DFT results

* Ti(HCl)(NH2)CpCl adsorbed on N/Ti-terminated TiN(100): rev-vdW-DF2 (remark: close to its periodic image, so may depend on the cell's size; some starts fell apart, so it may be short-lived) Ti-C bond length within the adsorbate 2.36 Å, Ti-H bond length within the adsorbate 1.99 Å, longest Ti-Cl bond length within the adsorbate 2.63 Å, Cl-H bond length within the adsorbate 1.46 Å, Ti-N bond length within the adsorbate 2.03 Å